According to DFT-r2SCAN, AgCuLaSi2 (I-4m2) has a shear modulus of elasticity of 64.0 GPa, a tensile modulus of 160 GPa, a Poisson's ratio ν of 0.25, a density ρ of 6.60 g/cc, a hydrostatic bulk modulus of 105 GPa and an A^U of 0.19. According to DFT-r2SCAN, Au7Ag4Pd (P-1) has a shear modulus of elasticity of 30.5 GPa, a tensile modulus of 85.2 GPa, a Poisson's ratio ν of 0.40, a density ρ of 15.4 g/cc, a hydrostatic bulk modulus of 138 GPa and an A^U of 0.95. When Dy2S3 (Pnma) is measured, the density is 6.55 g/cm³ (orthorhombic). According to DFT-r2SCAN, Dy2S3 (Pnma) has a shear modulus of elasticity of 46.5 GPa, a tensile modulus of 118 GPa, a Poisson's ratio ν of 0.27, a density ρ of 6.52 g/cc, a hydrostatic bulk modulus of 85.5 GPa and an A^U of 0.28. According to DFT-r2SCAN, Sc3SiN2 (P63/mmc) has a shear modulus of elasticity of 114 GPa, a tensile modulus of 274 GPa, a Poisson's ratio ν of 0.20, a density ρ of 3.83 g/cc, a hydrostatic bulk modulus of 153 GPa and an A^U of 0.01. At the DFT-r2SCAN level, Sr3Ni3Si7 (Amm2) shows a shear modulus of elasticity of 59.4 GPa, a tensile modulus of 147 GPa, a Poisson's ratio ν of 0.24, a density ρ of 4.57 g/cc, a hydrostatic bulk modulus of 91.9 GPa and an A^U of 0.15. According to DFT-r2SCAN, Mn4Zr2P3 (P-62m) has a shear modulus of elasticity of 97.9 GPa, a tensile modulus of 241 GPa, a Poisson's ratio ν of 0.23, a density ρ of 6.56 g/cc, a hydrostatic bulk modulus of 150 GPa and an A^U of 0.57. At the DFT-r2SCAN level, Au2Tm (I4/mmm) shows a shear modulus of elasticity of 46.0 GPa, a tensile modulus of 122 GPa, a Poisson's ratio ν of 0.33, a density ρ of 15.6 g/cc, a hydrostatic bulk modulus of 117 GPa and an A^U of 0.85. According to r2SCAN+U, Rb2Na4Co2O5 (P42/mnm) has a shear modulus of elasticity of 11.1 GPa, a tensile modulus of 30.9 GPa, a Poisson's ratio ν of 0.39, a density ρ of 3.64 g/cc, a hydrostatic bulk modulus of 46.8 GPa and an A^U of 8.3. According to DFT-r2SCAN, LaAgCu2F8 (I-4) has a shear modulus of elasticity of 18.8 GPa, a tensile modulus of 50.5 GPa, a Poisson's ratio ν of 0.34, a density ρ of 5.29 g/cc, a hydrostatic bulk modulus of 37.9 GPa and an A^U of 3.2. According to DFT-r2SCAN, Y8SiSe3S3 (R-3m) has a shear modulus of elasticity of 47.8 GPa, a tensile modulus of 119 GPa, a Poisson's ratio ν of 0.24, a density ρ of 4.93 g/cc, a hydrostatic bulk modulus of 77.6 GPa and an A^U of 0.52. At the DFT-r2SCAN level, TiSnB2O6 (R-3) shows a shear modulus of elasticity of 54.3 GPa, a tensile modulus of 142 GPa, a Poisson's ratio ν of 0.30, a density ρ of 4.24 g/cc, a hydrostatic bulk modulus of 110 GPa and an A^U of 2.2. According to DFT-r2SCAN, Cr6W7 (R-3m) has a shear modulus of elasticity of 89.2 GPa, a tensile modulus of 244 GPa, a Poisson's ratio ν of 0.37, a density ρ of 14.7 g/cc, a hydrostatic bulk modulus of 301 GPa and an A^U of 0.59. At the r2SCAN+rVV10 level, Cd(CH4N2S)2(SCN)2 (P-1) shows a shear modulus of elasticity of 9.4 GPa, a tensile modulus of 24.4 GPa, a Poisson's ratio ν of 0.31, a density ρ of 2.19 g/cc, a hydrostatic bulk modulus of 18.7 GPa and an A^U of 1.8. According to r2SCAN+U, VIn3F6 (Pnnm) has a shear modulus of elasticity of 8.7 GPa, a tensile modulus of 23.6 GPa, a Poisson's ratio ν of 0.35, a density ρ of 4.63 g/cc, a hydrostatic bulk modulus of 24.6 GPa and an A^U of 5.2. At the DFT-r2SCAN level, Zn3Ca5 (P4/mmm) shows a shear modulus of elasticity of 19.2 GPa, a tensile modulus of 46.9 GPa, a Poisson's ratio ν of 0.22, a density ρ of 2.86 g/cc, a hydrostatic bulk modulus of 28.0 GPa and an A^U of 0.16. In the lab, ZnSO4·H2O (C2/c) shows a density of 3.2 g/cm³ (monoclinic). According to DFT-r2SCAN, gunningite (ZnSO4·H2O) has a shear modulus of elasticity of 28.0 GPa, a tensile modulus of 73.1 GPa, a Poisson's ratio ν of 0.30, a density ρ of 3.36 g/cc, a hydrostatic bulk modulus of 56.7 GPa and an A^U of 0.90.